DFT results

compound & space group & case & theory & remark & result \\
\hline
zinc-blende boron nitride & - & defect pair of boron-site magnesium and the hydrogen interstitial, charge -1, spin 1/2, about C3v symmetry & HSE & this charge is never the stable one & total boron spin population 0.10 electrons; total hydrogen spin population 0.51 electrons; total magnesium spin population 0.01 electrons; total nitrogen spin population 0.37 electrons \\
4H-SiC & P63mc & B on Si's site next to Cl on C's site, 4H polytype, charge +1, spin 1/2, on the hexagonal site of C and the quasi-cubic site of Si, about C1 symmetry & DD-PBE0 on HSE06 geometries & - & total boron spin population 0.03 electrons; total carbon spin population 0.27 electrons; total chlorine spin population 0.02 electrons; total silicon spin population 0.69 electrons \\
periclase (magnesium monoxide) & - & defect pair of magnesium-site boron and magnesium-site scandium, charge -1, spin 1/2, about Cs symmetry & r²SCAN on HSE06 geometries & - & total boron spin population 0.58 electrons; total magnesium spin population 0.06 electrons; total oxygen spin population 0.23 electrons; total scandium spin population 0.14 electrons \\
HfSiO4 & I41/amd & B on Si's site next to F on O's site, charge +1, spin 1/2, about Cs symmetry & PBEsol on HSE06 geometries & - & total boron spin population -0.01 electrons; total fluorine spin population 0.00 electrons; total hafnium spin population -0.02 electrons; total oxygen spin population 1.03 electrons; total silicon spin population -0.01 electrons \\